DFT results

* ZnInGaO$_{4}$ [R3m], Co atom occupying an In lattice site, ordered cell, defect charge +1, 1 unpaired e⁻, free-carrier scattering omitted, isotropic average: PBEsol (partly with r2SCAN force constants) + T-matrix and Boltzmann transport (remark: the same calculation in r2SCAN missed its lab check on dopants that give free carriers; the defect's scattering is probably a little low; leaves out scattering by the defect's spin or reorientation; the change in the bonds probably reaches beyond the atoms calculated; the real, disordered material conducts heat much less well; sensitive to a small gap between the defect's levels) defect density required to reduce the lattice thermal conductivity by 10% at 300 K 7.5e+19 cm⁻³
* wurtzite GaN [P63mc], Mn on Ga's site, charge +2, 2 unpaired electrons, no free-carrier scattering, averaged over directions: HSE06 (partly with r2SCAN force constants) + T-matrix and Boltzmann transport (remark: the same calculation in r2SCAN missed its lab check on dopants that give free carriers; the defect's scattering is probably a little low; leaves out scattering by the defect's spin or reorientation; the change in the bonds probably reaches beyond the atoms calculated; from a small supercell, whose images affect the defect strongly) defect density required to reduce the lattice thermal conductivity by 10% at 300 K 1.3e+19 cm⁻³, defect density required to reduce the lattice thermal conductivity by 50% at 300 K 3.1e+20 cm⁻³